crystal & symmetry & method & result \\
\hline
Ag1 Li1 O2 & No. 131 & r2SCAN & E$_{hull}$ 0.0 meV per atom; cohesive energy 3.43 eV atom⁻¹; ρ 5.29 g cm⁻³ \\
U4Re7Si6 & Im-3m & r2SCAN & unscreened Drude plasma energy 2.33 eV; lowest plasmon frequency 19.27 eV; solar absorptance of an opaque sample 42 %; luminous transmittance T$_{lum}$ for a 10 nm thin film 14 %; ⟨ε$_{2}$^inter⟩ (800–2500 nm) 37 \\